Compound	System	Method	Remark	Result
gas-phase reaction Mo(CO)3 → Mo(CO)2 + CO	-	r2SCAN-D4//PBE0-D3(BJ)	this method missed its lab check	bond strength as the dissociation enthalpy at T = 298 K 273.5 kJ/mol
fifth transition state in the aqueous cleavage of the Ge-O bond of Ge(OH)2F-OSiH3 (a cluster model of SiGe's oxide) by HF	3 further explicit waters, etchant at 1 mol/L, associative path; at this point: Ge-O breaks	ωB97M-V/SMD//B3LYP-D4	-	Wiberg bond order between the central Ge and the leaving O 0.10; IAO charge on the central Ge atom 1.80 e; IAO atomic charge on the departing O atom -0.89 e